Computed values

DFT-HSE06 run on Ra2ThO4 (radium thorium oxide) (P21/c) finished: computed smallest direct gap = 4.24 eV, ρ = 8.50 g/cm^3, E_hull (compound itself excluded from the hull) = -4 meV atom⁻¹
r2SCAN+D4 run on PI4Cl3 (P-1) finished: heat of formation = -0.40 eV atom⁻¹
r2SCAN+U run on MnFeAsO6 (P42nm) finished: ρ = 5.42 g/cm^3, E_hull (compound itself excluded from the hull) = 20 meV atom⁻¹
DFT-HSE06 run on GaIr3Se5 (gallium iridium selenide) (Pmn21) finished: computed smallest direct gap = 0.82 eV